{"compound": "Pd2Ni6N", "space_group": "Fm-3m", "system": "(111) surface, 4.2 Å film", "method": "BLYP", "remark": "doubtful", "D(E) averaged from about 0.2 eV below to about 0.2 eV above EF [states/eV per atom]": 1.508}
{"compound": "BiSrO2Br (010) surface", "space_group": "P21/m, monoclinic", "system": "slab thickness = 6.4 Å", "method": "HSE06", "remark": "doubtful: the cell's symmetry or starting geometry may have kept it from a lower structure", "VBM depth below vacuum [eV]": 5.87}
{"compound": "CrN", "space_group": "I4/mmm, tetragonal", "system": "substitutional manganese on the chromium site, on 1 of 16 sublattice sites", "method": "PET-OMat-S+D3(BJ) (machine-learned potential)", "ΔE_sub [eV]": 0.22}
{"compound": "MgTeMoO6", "space_group": "P21212, orthorhombic", "system": "two-dimensional crystal, 1 layer thick", "method": "optB88-vdW", "VBM depth below vacuum [eV]": 8.15}